TaTiC2 in P4/mmm, dilute limit of P doping by r²SCAN (remark: it replaces C; with a chemical potential of -0.82 eV for the replaced atom) -> solution energy relative to the elemental solute 0.53 eV
CaAgP in P-62m, Ca on Ag's site by HSE -> (+1/0) thermodynamic transition level above the valence band edge 0.15 eV, (+1/0) thermodynamic transition level below the conduction band edge 0.00 eV
Pt2AuZn4 in Cmmm, (110) surface, ending in half a plane of Zn over Zn and Pt by r²SCAN -> outward relaxation of surface Zn atoms relative to the slab center -0.08 Å
monoclinic AlGaO3, aluminum vacancy by r²SCAN with HSE06 band edges -> 300 K emission peak width (FWHM) for capture of a CBM electron by the -2 charge state 0.71 eV
Y2O3 in Ia-3, Sb migration by the interstitial mechanism, bixbyite, charge -1 by HSE -> 3D migration energy barrier E_m 1.57 eV
MgAgSb in I-4c2, Te on Sb's site by r²SCAN with HSE06 band edges (remark: further charges may be stable) -> (+1/0) thermodynamic transition level above the valence band edge 0.29 eV, (+1/0) thermodynamic transition level below the conduction band edge 0.00 eV
SnPtTe(110) surface in P213, terminated by a half layer of Sn, with Pt2SnTe beneath, from the bulk band edges by r²SCAN -> conduction band minimum below the vacuum level 4.47 eV
RbRe2O2F9 in P2/c by r²SCAN+rVV10 -> area-normalized exfoliation energy 18.2 meV/Å^2, E_exf per atom 38 meV per atom, ionisation energy of the monolayer 6.64 eV
C2H2CuN3 in P-1 by r²SCAN+rVV10 -> single-layer thickness (outermost atoms, center to center) 4.01 Å, centre-to-centre layer separation in the crystal 5.85 Å, shortest interlayer contact distance d_min 2.77 Å
arsenopyrite-type rhodium diantimonide(100) surface, Sb-terminated, with Rh beneath by r²SCAN -> outward relaxation of surface Sb atoms relative to the slab center -0.13 Å
CeMgNi4 in F-43m, neutral Ni vacancy, Ni-rich by r²SCAN -> defect formation enthalpy ΔH_f 1.81 eV
gallium nitride (GaN), fluorine interstitial paired with a gallium vacancy by HSE (remark: v_Ga–F_i(0) can rearrange into a lower defect; v_Ga–F_i can rearrange into a lower defect; F_i can rearrange into a lower defect) -> complex binding energy for neutral pair from neutral constituents (isolated defects minus complex) 2.98 eV